Calculations on the aqueous B(OH)2-OB(OH)2 + HF reaction (B–O cleavage, B2O3 cluster model) (microsolvated by 3 extra waters, 1 mol/L etchant, associative route) with LC-ωPBE-D3(BJ)/SMD//B3LYP-D4 (remark: this method missed its lab check) yield a Gibbs energy of the reactant complex relative to the separated reactants (25 °C) of 19.3 kJ/mol, a Gibbs energy of the first transition state relative to the separated reactants (B-F forms and H transfer, 25 °C) of 52.6 kJ/mol, a Gibbs energy of the first intermediate relative to the separated reactants (adduct, 25 °C) of 20.7 kJ/mol, a Gibbs energy of the second intermediate relative to the separated reactants (adduct, 25 °C) of 33.3 kJ/mol, a Gibbs energy of the third transition state relative to the separated reactants (B-O breaks, 25 °C) of 39.0 kJ/mol and a Gibbs energy of the product complex relative to the separated reactants (25 °C) of 19.2 kJ/mol.
With r²SCAN+rVV10, we obtain for the reaction O-H* + AlMe2Cl → O-AlMeCl* + CH4 (first ligand exchange) on hydroxylated m-ZrO2(-111) with 4.5 bridging OH groups per nm² (1.33 nm² supercell) a zero-point correction to the activation barrier (from the adsorbed state) of -0.12 eV, a zero-point correction to the transition-state energy (relative to the separated reactants) of -0.05 eV, a zero-point correction to the adsorption energy before reaction of 0.07 eV and a zero-point correction to the reaction energy (from the separated reactants to the separated products) of 0.02 eV.
Calculations on one impact of a neutral 6.8 eV Xe atom on bare Pt(111) (incident at 45° from the normal, on a line that passes 1.34 Å from Pt at the top and 1.03 Å from Pt at the top, slab at 0 K, at the moment of the greatest force on the projectile) with RPBE on r²SCAN geometries (remark: not checked against measurements; one trajectory, not a mean) yield a potential energy (relative to the slab at rest and the projectile far away) of 3.81 eV.
Calculations on an inhibitor layer of benzenethiol (bound by PhSH + NH2* → C6H5S* + NH3) on amorphous Si3N4 with 4.3×10¹⁴ cm⁻² NH2 and 4.3×10¹⁴ cm⁻² NH (surface cell area 1.16 nm²) with ωB97M-V//r²SCAN+rVV10 (remark: r2SCAN+rVV10 missed its lab check on layers' densities and losses; one patch of a glass that a learned potential made; the slab has a lower form; this layer may not form) yield a saturation coverage (until sites run out or further molecules gain over 0.6 eV less than the first) of 3.4 molecules per nm².
With PBEsol on rescaled r²SCAN geometries (VASP), we obtain for Sc on Ga's site at the coherent twin boundary on (111) in GaP in F-43m (a rotation twin, charge 0) (remark: not checked against measurements) a segregation energy (on the site nearest the fault plane, negative if bound) of -0.045 eV and a segregation energy (on the lowest site near the fault, negative if bound) of -0.056 eV.
With LAK, we obtain for NbPt3 in P21/m (r2SCAN structure, axes a < b < c) a mean Fermi velocity of 3.93 ×10⁵ m/s.
With TASK, we obtain for vacant O site near the boundary between non-crystalline SiO2 and non-crystalline InGaZnO4 (model 2) (at a depth of 3.4 Å in amorphous InGaZnO4 from interface 2, with 1 Ga, 1 In and 1 Zn nearest neighbors) (remark: one site in one model; a metastable level in HSE06; the same calculation in HSE06 missed its lab check) a transition level above valence band of amorphous InGaZnO4 (+1/0) of 1.23 eV.
With r²SCAN+rVV10, we obtain for orthorhombic antipolar HfO2 (space group No. 61, Pbca) containing barium on 6.25% of its cation sites and charge-balancing oxygen vacancies on 3.12% of its O sites (fully relaxed Hf30Ba2O62 supercell, one special quasi-random structure) an effective coordination number of Ba of 7.1, a mean bond length of Ba of 2.623 Å, an effective coordination number of Hf of 6.6, a mean bond length of Hf of 2.126 Å, an effective coordination number of O of 3.3 and a mean bond length of O of 2.126 Å.
Calculations on an O atom (bonded to 1 In and 3 Zn at 1.95 to 2.07 Å) in amorphous indium gallium zinc oxide with an atomic ratio of In:Ga:Zn = 1:3:6 (defect-free quenched configuration #1) with r²SCAN with semicore states (remark: such values missed their lab check; a learned potential made the glass) yield a quadrupole coupling C_Q of ¹⁷O of -3.54 MHz.
Calculations on the reaction AlH2(iPr-amd)* → AlH2* + iPr-amd* on Al-terminated θ-CuAl2(001) (iPr-amd: N,N'-diisopropylacetamidinate) with RPBE//rev-vdW-DF2 (remark: the barrier may be too low, as DFT didn't follow the whole path; DFT didn't follow the whole path) yield an energy of the transition state relative to the gas-phase reactant of 0.63 eV.
With HSE06 on r²SCAN geometries, we obtain for a Zn atom (bonded to 5 O; to 4 O without the defect; 2.05 Å from the defect) at an O vacancy (charge +2; the missing O was bonded to 1 In and 3 Zn; nearest metals Zn at 2.0 Å, Zn at 2.0 Å, Zn at 2.3 Å, In at 2.4 Å and In at 3.3 Å) in amorphous In-Ga-Zn oxide (In:Ga:Zn = 1:1:2) (remark: such values missed their lab check; a learned potential made the glass; includes a lasting rearrangement of the glass; the sign means little, as η is near 1) a quadrupole coupling C_Q of ⁶⁷Zn of -15.5 MHz.
Calculations on electron-impact cracking of FeF2(CO)3 gas to FeF2(CO)2⁺ + CO + 2e⁻ with PBE0-D3(BJ)//ωB97X-D3(BJ) (remark: not checked against measurements; a ground state's spin is unsure) yield a thermochemical threshold energy at 0 K of 9.35 eV.